## hydroxylated monoclinic ZrO2(-111), with 4.5 bridging OH per nm², surface Zr atom (bonded to 6 O, and to N of the adsorbate; 1.5 Å below the adsorbate-free surface's top heavy atom) beside intact adsorbed trisilylamine, coverage 0.75 per nm²
PBEsol ΔSCF on r2SCAN+rVV10 geometries results
remark: its lab check passed, but had no case like this; less sure for a transition metal in a compound
core-level Zr 3d5/2 binding-energy shift (relative to the substrate's own line): -0.01 eV

## OH-terminated α-cristobalite SiO2(101) bearing 4.9 single Si–OH groups per square nanometer, Zr atom (in C9H17N2O3Zr; bonded to 2 N and 5 C, and to O of the surface) of the adsorbed product of the step O-Zr(C5H5)(NMe2)2* + O3 → O-Zr(C5H5)(NMe2)(NMeCH2-OOOH)* (earlier: ZrCp(NMe2)3 binds at O-H and loses NMe2 as HNMe2), coverage 0.61 per nm²
HSE06 ΔSCF on r2SCAN+rVV10 geometries results
remark: not checked against measurements; the product may have lower forms; less sure for a transition metal in a compound
core-level Zr 3d5/2 binding-energy shift (relative to Zr bonded to 3 N and 5 C in gaseous ZrCp(NMe2)3): 1.24 eV

## bare W(110), Zr atom (bonded to 3 N, H and 2 C, and to W of the surface) of intact adsorbed ZrCp(NMe2)3, coverage 0.88 per nm²
r2SCAN ΔSCF on r2SCAN+rVV10 geometries results
remark: not checked against measurements; partly dissociated, with a bond stretched by over 18%; less sure for a transition metal in a compound
core-level Zr 3d5/2 binding-energy shift (relative to Zr bonded to 3 N and 5 C in gaseous ZrCp(NMe2)3, after adding the adsorbate-free surface's work function): -0.50 eV
initial-state part of the Zr 3d5/2 shift (relative to Zr bonded to 3 N and 5 C in gaseous ZrCp(NMe2)3, after adding the adsorbate-free surface's work function): 2.00 eV
final-state (screening) part of the Zr 3d5/2 shift (relative to Zr bonded to 3 N and 5 C in gaseous ZrCp(NMe2)3, after adding the adsorbate-free surface's work function): -2.50 eV

## (-111) face of monoclinic-phase HfO2 hydroxylated to 2.3 terminal and 2.3 bridging OH nm⁻² with 2.3 coadsorbed H2O nm⁻², Zr atom (in C9H17N2Zr; bonded to 2 N and 5 C, and to 2 O of the surface) of the adsorbed product of the step O-H* + ZrCp(NMe2)3 → O-Zr(C5H5)(NMe2)2* + HNMe2, coverage 0.76 per nm²
r2SCAN ΔSCF on r2SCAN+rVV10 geometries results
remark: not checked against measurements; the product may have lower forms; less sure for a transition metal in a compound
core-level Zr 3d5/2 binding-energy shift (relative to Zr bonded to 3 N and 5 C in gaseous ZrCp(NMe2)3): 0.03 eV
initial-state part of the Zr 3d5/2 shift (relative to Zr bonded to 3 N and 5 C in gaseous ZrCp(NMe2)3): 0.81 eV
final-state (screening) part of the Zr 3d5/2 shift (relative to Zr bonded to 3 N and 5 C in gaseous ZrCp(NMe2)3): -0.78 eV

## hydroxylated β-Ga2O3(010) surface with 5.8 terminal and 5.8 bridging OH groups per nm², Zr atom (in C9H17N2Zr; bonded to 2 N and 5 C, and to 3 O of the surface) of the adsorbed product of the step O-H* + ZrCp(NMe2)3 → O-Zr(C5H5)(NMe2)2* + HNMe2, coverage 0.73 per nm²
r2SCAN ΔSCF on r2SCAN+rVV10 geometries results
remark: not checked against measurements; the product may have lower forms; less sure for a transition metal in a compound
core-level Zr 3d5/2 binding-energy shift (relative to Zr bonded to 3 N and 5 C in gaseous ZrCp(NMe2)3): 0.74 eV
initial-state part of the Zr 3d5/2 shift (relative to Zr bonded to 3 N and 5 C in gaseous ZrCp(NMe2)3): 1.57 eV
final-state (screening) part of the Zr 3d5/2 shift (relative to Zr bonded to 3 N and 5 C in gaseous ZrCp(NMe2)3): -0.83 eV

## hydrogen-passivated Ge(100)-2×1 surface with a single H on every dimer atom, Zr atom (in C9H17N2Zr; bonded to 2 N and 5 C, and to Ge of the surface) of the adsorbed product of the step Ge-H* + ZrCp(NMe2)3 → Ge-Zr(C5H5)(NMe2)2* + HNMe2, coverage 0.78 per nm²
HSE06 ΔSCF on r2SCAN+rVV10 geometries results
remark: not checked against measurements; the product may have lower forms; less sure for a transition metal in a compound
core-level Zr 3d5/2 binding-energy shift (relative to Zr bonded to 3 N and 5 C in gaseous ZrCp(NMe2)3): -0.37 eV

## pristine molybdenum (110) substrate, Zr atom (bonded to 4 N) of intact adsorbed Zr(NEtMe)4, coverage 0.65 per nm²
PBEsol ΔSCF on r2SCAN+rVV10 geometries results
remark: not checked against measurements; less sure for a transition metal in a compound
core-level Zr 3d5/2 binding-energy shift (relative to Zr bonded to 4 N in gaseous Zr(NEtMe)4, after adding the adsorbate-free surface's work function): -0.28 eV